formula & symmetry & case & theory & remark & formation energy [eV/atom] \\
\hline
MgNi6As3P & P-6m2 & - & LDA & doubtful: it includes the strain energy of another functional's geometry & -0.4 \\
W2S3Te & C2/m & sheet, 1 layer & PET-MAD-S 1.6+D3(BJ) (machine-learned potential) & - & -0.7 \\
Ti2RhNiSb2 & R3m & - & PET-OMat-S (machine-learned potential) & - & -0.7 \\
Mg4BC & P3m1 & - & HSE06 & - & 0.1 \\
Zr3HfTi2Pd6 & Cmmm & - & MS-PBEl & - & -0.7 \\
Ga2Al2P3Sb & P3m1 & - & HSE06 & - & -0.5 \\
YPt2Ga & P63/mmc & - & BLYP & doubtful: it includes the strain energy of another functional's geometry & -1.0 \\
Mn3Co2IrSi6 & C2/m & - & r²SCAN+rVV10 & doubtful: it includes the strain energy of another functional's geometry & -0.3 \\
SrPt2In3 & Cmcm & - & PET-MAD-S 1.6 (machine-learned potential) & - & -0.7 \\
In7AlP8 & Fmm2 & - & PBEsol & - & -0.3 \\
CoRu3Ni4Si4 & Pm & - & r2SCAN & - & -0.5 \\
MoVS3Se & Pm & - & PET-OMat-S (machine-learned potential) & doubtful: it includes the strain energy of another functional's geometry & -0.8 \\
Mg2BeCd3Te6 & P3m1 & - & PBEsol & - & -0.5 \\
BaMgAu2Ga & I-4m2 & - & PET-MAD-S 1.6 (machine-learned potential) & doubtful: it relaxed to a cell whose proportions differ from the given one's by over 8% & -0.7 \\
Ti6NO & P-31c & - & HSE06 & doubtful: it includes the strain energy of another functional's geometry & -1.3 \\
ZrSi2O6 & C2/c & - & MACE-MPA-0 (machine-learned potential) & - & -3.1 \\